Task: estimate the r2SCAN meta-GGA result for La$_3$Pt$_4$Y (space group P-1).
Answer: bulk modulus B$_0$ 94 GPa

Task: estimate the r2SCAN meta-GGA result for afwillite (Ca$_3$Si$_2$O$_6$(OH)$_2$·2H$_2$O).
Answer: bulk modulus B$_0$ 76 GPa

Task: estimate the r2SCAN meta-GGA result for AlCa$_3$Zn (space group Cmcm).
Answer: bulk modulus B$_0$ 29 GPa

Q: What does r2SCAN meta-GGA give for CuN$_2$Sr$_2$ (space group I4/mmm)?
A: The bulk modulus B$_0$ is 75 GPa.

Q: What does r2SCAN meta-GGA give for Hf$_2$ScZr$_3$ (space group P-62m)?
A: The bulk modulus B$_0$ is 92 GPa.

Q: What does r2SCAN meta-GGA give for F$_4$LaRb (space group Pnma)?
A: The bulk modulus B$_0$ is 59 GPa.

Q: What does r2SCAN meta-GGA give for AgCaZn$_2$ (space group Cmcm)?
A: The bulk modulus B$_0$ is 60 GPa.

Task: estimate the r2SCAN+U result for MgCoMnO4 (space group P2/m).
Answer: bulk modulus B$_0$ 140 GPa

Q: What does r2SCAN+rVV10 give for GeKSSe$_2$Tl (space group C2/m)?
A: The bulk modulus B$_0$ is 20 GPa.

Task: estimate the r2SCAN meta-GGA result for Al$_4$LaY$_5$ (space group P4/mmm).
Answer: bulk modulus B$_0$ 51 GPa

Q: What does r2SCAN meta-GGA give for InNiRuSc (space group Pmmm)?
A: The bulk modulus B$_0$ is 151 GPa.

Q: What does r2SCAN meta-GGA give for Co$_4$Nb$_4$Si$_7$ (space group I4/mmm)?
A: The bulk modulus B$_0$ is 227 GPa.

Task: estimate the r2SCAN meta-GGA result for Sc4CoCu2 (space group Cmmm).
Answer: bulk modulus B$_0$ 80 GPa

Task: estimate the r2SCAN meta-GGA result for HfTiPt6 (space group P4/mmm).
Answer: bulk modulus B$_0$ 255 GPa

Q: What does r2SCAN meta-GGA give for Zr3Al5 (space group Cmcm)?
A: The bulk modulus B$_0$ is 112 GPa.

Q: What does r2SCAN meta-GGA give for GaZr5S8 (space group C2/m)?
A: The bulk modulus B$_0$ is 54 GPa.